Calculated properties

At the DFT (PBE) level, Al2InYO6 (R32, #155) shows a volume of 10.4 Å³/atom.
At the DFT (r2SCAN) level, the (110) surface of CaB6 (Pm-3m) (11.7 Å film) shows a surface energy of 3.14 J/m2.